Calculated properties

compound	system	theory	remark	energy relative to AbBcBbA BaAcAaB stacking [meV per unit cell]	d$_{int}$ (distance between the layers' facing atomic planes) [Å]	ω$_{shear}$ (rigid layers) [cm^-1]	interlayer breathing mode of rigid layers [cm^-1]
bilayer of WSiGeN4 (N-Si-N-W-N-Ge-N from the bottom) on WSiGeN4 (N-Ge-N-W-N-Si-N from the bottom) in AbBcBbA CbBaBbC stacking	site order: bottom to top, uppercase = anion	LDA	not checked against measurements	51.78	3.195	5.0	18.6